Simulation summary

1. zircon ThGeO4, point defect Ta_Th, site fraction 1/6: r²SCAN+D3(BJ) (remark: doubtful: differences from other cells or methods may come from unequal k-meshes, smearings or other settings) maximum atom-resolved spin moment 0.520 μB
2. ZrO2 (space group P42/nmc), N substituting for O, 1 in 16: DFT (r2SCAN) (remark: doubtful) maximum atom-resolved spin moment 0.500 μB
3. spinel Cr2MnO4: PW91 (remark: not the ground state) maximum atom-resolved spin moment 4.334 μB
4. Ge3Si3N8 (space group #146), neutral point defect V_Ge, supercell size: 28 atoms: DFT (LDA) (remark: doubtful) maximum atom-resolved spin moment 0.269 μB